Simulation summary

O interstitial defect in a low-density amorphous InGaZnO<sub>4</sub> network (5.24 g cm⁻³), at a site where it rests at charge 0 as a peroxide ion, with O bonded to Ga at 1.93 Å, In at 2.28 Å, and O bonded to Zn at 1.96 Å, In at 2.22 Å, Fermi level at the conduction band minimum, against ½O2; HISS (remark: a learned potential made the glass; not checked against measurements, and a related check on crystals missed; one site in one model); formation energy (charge 0): 1.11 eV; formation energy (charge -2): -1.41 eV
C(CH<sub>2</sub>CH<sub>3</sub>)CH<sub>2</sub>CHCHCHCH ring adsorbed on Mo(111); r2SCAN+rVV10//rev-vdW-DF2 (remark: the same calculation in rev-vdW-DF2 missed its lab check); formation energy (against CH4(g) and H2(g)): 6.16 eV
CH<sub>3</sub>N(CH<sub>3</sub>)CH<sub>2</sub>C on Al/Ni-terminated NiAl(110); RPBE//rev-vdW-DF2 (remark: the same calculation in rev-vdW-DF2 missed its lab check); formation energy (against CH4(g), NH3(g) and H2(g)): 5.53 eV
CH<sub>3</sub>CCH<sub>2</sub> adsorbed at the Al-terminated γ-TiAl(110) surface; RPBE//rev-vdW-DF2 (remark: the same calculation in rev-vdW-DF2 missed its lab check); formation energy (against CH4(g) and H2(g)): 3.73 eV
RhCl adsorbed on Rh(211); optB88-vdW//rev-vdW-DF2 (remark: the same calculation in rev-vdW-DF2 missed its lab check); formation energy (against Rh(s), HCl(g) and H2(g)): -1.20 eV
interstitial molecular N<sub>2</sub> in amorphous Ga<sub>2</sub>O<sub>3</sub>, site: beside a void, form at q = 0: N<sub>2</sub> molecule, metal bonds: none on either N, E<sub>C</sub> − E<sub>F</sub> = 0 eV, reference: N<sub>2</sub>(g); HSE06 (relaxed in HSE06) (remark: a learned potential made the glass; not checked against measurements; without dispersion; one site in one model); formation energy (charge 0): 0.79 eV
Ru(cyclo[CCHCHCHCH])Cp adsorbed on Ru(0001); rev-vdW-DF2 (remark: this method missed its lab check); formation energy (against Ru(s), CH4(g) and H2(g)): 8.98 eV
H at an O vacancy site in amorphous Ga Zn oxide with Ga and Zn in the atomic ratio 1:5, average for 6 sites, each surrounded by 1 Ga and 3 Zn, Fermi energy at the conduction band edge, chemical potentials set by ½O<sub>2</sub> and ½H<sub>2</sub>; HSE06 (remark: a learned potential made the glass; not checked against measurements); formation energy (charge +1): 3.19 eV
atomic Cu adsorbed on Al-terminated θ-CuAl2(001) precovered with 4.1 CH3 per nm², in-plane cell area 1.46 nm²; optB88-vdW//rev-vdW-DF2 (remark: the same calculation in rev-vdW-DF2 missed its lab check on clean surfaces; the surface itself rearranges; an adsorbed atom has sunk below the surface); formation energy (against Cu(s)): -0.12 eV; change in adsorption energy from the clean surface (positive if weaker): -0.48 eV
C_Si defect near the polar-face SiO<sub>2</sub>/4H-SiC interface, 3.8 Å into the 4H-SiC from interface 2, the C face, (000-1), of 4H-SiC against SiO2, at a site bonded to 4 C, Fermi level at the VBM of 4H-SiC, against graphite and Si; HSE06 (remark: one site in one model; its depth differs with its charge; not checked against measurements); formation energy (charge +1): 4.22 eV
CHCHC on Al/Sc-terminated Al<sub>3</sub>Sc(111); optB88-vdW//rev-vdW-DF2 (remark: the same calculation in rev-vdW-DF2 missed its lab check); formation energy (against CH4(g) and H2(g)): 3.47 eV
CH<sub>2</sub>C(O)CC(CH)O on Ir(211); optB88-vdW//rev-vdW-DF2 (remark: the same calculation in rev-vdW-DF2 missed its lab check); formation energy (against CH4(g), H2O(g) and H2(g)): 5.03 eV
a-InGaZnO (In:Ga:Zn = 2:1:1) with one O atom replaced by F, O site originally coordinated by two Ga (1.83, 1.88 Å) and one In (2.12 Å), Fermi level at the CBM, referenced to ½F<sub>2</sub> and ½O<sub>2</sub>; HISS (remark: a learned potential made the glass; not checked against measurements; one site in one model); formation energy (charge +1): 0.04 eV; formation energy (charge -1): 1.21 eV
SiI<sub>2</sub>N(CH<sub>3</sub>)<sub>2</sub> adsorbed on the Si-terminated Mo<sub>3</sub>Si(110) surface; RPBE//rev-vdW-DF2 (remark: the same calculation in rev-vdW-DF2 missed its lab check; some starts fell apart, so it may be short-lived); formation energy (against CH4(g), NH3(g), SiH4(g), HI(g) and H2(g)): -0.18 eV
Mo(NH<sub>2</sub>) on β-Mo<sub>2</sub>N(001) with both Mo and N atoms in the terminating layer; RPBE//rev-vdW-DF2 (remark: the same calculation in rev-vdW-DF2 missed its lab check); formation energy (against Mo(s), NH3(g) and H2(g)): 1.18 eV
near-interface O interstitial in SiO<sub>2</sub>/Si(110), 7.9 Å into the Si from interface 1, bonded to 2 Si at charge 0, Fermi level at the VBM of Si, against O2 molecules; r²SCAN (remark: one site in one model; not checked against measurements); formation energy (charge 0): -2.77 eV
CHCN adsorbed on W(110); RPBE//rev-vdW-DF2 (remark: the same calculation in rev-vdW-DF2 missed its lab check); formation energy (against CH4(g), NH3(g) and H2(g)): 2.49 eV
cyclo[CCHCHCHCH] adsorbed on Ni/Si-terminated NiSi(010) (axes b < a < c); RPBE//rev-vdW-DF2 (remark: the same calculation in rev-vdW-DF2 missed its lab check); formation energy (against CH4(g) and H2(g)): 6.47 eV
SiHI adsorbed on Si-terminated tetragonal MoSi2(112); RPBE//rev-vdW-DF2 (remark: the same calculation in rev-vdW-DF2 missed its lab check); formation energy (against SiH4(g), HI(g) and H2(g)): -0.92 eV
nickel adatom on the silicon-terminated NiSi<sub>2</sub>(111) surface; rev-vdW-DF2 (remark: this method missed its lab check); formation energy (against Ni(s)): -0.28 eV
near-interfacial O_i defect in an a-Al<sub>2</sub>O<sub>3</sub>/a-InGaZnO<sub>4</sub> stack, within amorphous InGaZnO<sub>4</sub>, 1.5 Å off interface 1, attached to 1 O in charge state q = +2, to 1 Al and 1 Ga in charge state q = -2, electron chemical potential at the VBM of a-InGaZnO<sub>4</sub>, O<sub>2</sub> molecules as reference; HISS (remark: one site in one model; includes a wider rearrangement of the stack; not converged with the cell's size; its depth differs with its charge; not checked against measurements); formation energy (charge -1): 4.48 eV
Rh(CH<sub>2</sub>CHCH)(CO)<sub>2</sub> adsorption on Si-terminated MnP-type RhSi(011), axes ordered b < a < c; r2SCAN+rVV10//rev-vdW-DF2 (remark: the same calculation in rev-vdW-DF2 missed its lab check); formation energy (against Rh(s), CH4(g), H2O(g) and H2(g)): 5.77 eV
Cl-for-O substitution in amorphous In-Zn oxide with 1 In to every 2 Zn, O site, pre-defect bonds 2.02/2.04 Å to Zn and 2.09/2.16 Å to In, E<sub>F</sub> = E<sub>C</sub>, vs. ½Cl<sub>2</sub> and ½O<sub>2</sub>; r²SCAN (remark: a learned potential made the glass; not checked against measurements; one site in one model; in a larger cell the conduction band may take its electrons); formation energy (charge -1): 4.00 eV
CN adsorbed on the Si-terminated TaSi<sub>2</sub>(10-12) surface; rev-vdW-DF2 (remark: this method missed its lab check; the surface itself rearranges); formation energy (against CH4(g), NH3(g) and H2(g)): 1.88 eV